[BEEF-vdW] Pd6ZnIn5 (space group C2/m, #12), (010) facet, 20.5 Å thin film: vacuum work function = 4.63 eV
[r²SCAN] BaMgS2 (space group Pnma, #62): atomic volume = 26.4 Å³ per atom
[r²SCAN] BaAgCuSb2, (100)-oriented slab, approximately 7 Å thick, indexed in the ordered unit cell, with Au on the outermost Cu sites: vacuum work function = 3.98 eV
[BEEF-vdW] Sr4Au5Ge3 (space group Cm, #8): N(E) within ~0.4 eV of E_F = 0.331 states/eV per atom
[HSE] Ta2Ru3Al (space group P4/mmm, #123): N(E) within ~0.2 eV of E_F = 0.549 states/eV per atom
[MACE-MPA-0 (machine-learned potential)] MnNi2Al3 (space group P4/mmm, #123): Voigt–Reuss–Hill shear modulus = 60.12 GPa, Hill Young's modulus E_H = 156.3 GPa, C11 = 214.0 GPa, C12 = 101.0 GPa, C13 = 120.6 GPa, C33 = 123.3 GPa
[LDA] NiRhF6 (space group R-3, #148), (10-10) facet, 5.7 Å thin film: N(E) within ~0.2 eV of E_F = 0.825 states/eV per atom, near-E_F spin polarization = -77.44 %, largest on-site spin moment = 1.712 μ_B
[r²SCAN-L] La2Ni4AuSb3 (space group P-4m2, #115): N(E) within ~0.4 eV of E_F = 0.583 states/eV per atom
[SOGGA] Ta2Te2Se (space group C2/m, #12): calculated band gap = 0.00 eV
[PET-OMat-S (machine-learned potential)] AgAuPdSn (space group F-43m): ΔE_f = -0.22 eV per atom
[PBEsol+U] RbMgCrF6 (space group P312, #149): largest on-site spin moment = 2.817 μ_B
[optB88-vdW] Nb4ZnC2P (space group P-6m2), Ga substituting for Zn, 1 in 4: N(E) within ~0.4 eV of E_F = 0.357 states/eV per atom
[GGA-PBEsol] Magnéli phase Ti6O11: N(E) within ~0.4 eV of E_F = 0.520 states/eV per atom, near-E_F spin polarization = 14.56 %, largest on-site spin moment = 0.252 μ_B
[BEEF-vdW] LiN3 (space group R-3m, #166), substitutional oxygen on the nitrogen site (1-fold site), site fraction 1/24: net spin magnetisation per cell = 0.998 μ_B
[GGA-PBEsol] Ba4Ta2O9 (space group P63/m, #176), substitutional sodium on the barium site (site 2 of 3), site fraction 1/8 (remark: doubtful): net spin magnetisation per cell = 1 μ_B, largest on-site spin moment = 0.092 μ_B
[r²SCAN] Ga5Al2P7 (space group Cm, #8), neutral phosphorus-on-aluminum antisite defect (site 1 of 2), 42-atom supercell, elemental reference states: formation energy = 3.61 eV
[GGA-PBEsol] Sc4PtIn3 (space group P4/mmm, #123): calculated band gap = 0.00 eV
[HSE] Rb3HCl2, (11-20)-oriented slab, film thickness ~9 Å, {110}-oriented with respect to the parent cubic axes, Cs in place of the outermost Rb: IP = 4.35 eV
[GGA-PBEsol] Hf2TaNi (space group P4/mmm, #123), (110) facet, 13.2 Å thin film: N(E) within ~0.2 eV of E_F = 0.935 states/eV per atom
[r²SCAN+SOC] Zr5Sn3Si (space group P63/mcm), neutral Si-on-Sn antisite, 36-atom cell, from the pure elements (remark: doubtful: it includes the strain energy of another functional's geometry): formation energy = -0.03 eV
[MS-B86bl] Mg4Au3As (space group R-3m, #166) (remark: doubtful: it includes the strain energy of another functional's geometry): ΔE_f = -0.56 eV per atom
[PET-OMAD-S (machine-learned potential)] RbBS2 (space group R-3c, #167), (11-20) facet, 7.9 Å thin film: E_surf = 0.19 J m⁻²
[HSE] Y3ScIn4 (space group P4/mmm), (110) surface, 12.9 Å film: calculated band gap = 0.00 eV
[r²SCAN+D3(BJ)] Zr4AsN2S (space group P-6m2, #187), (11-20) facet, 6.8 Å thin film: N(E) within ~0.2 eV of E_F = 0.482 states/eV per atom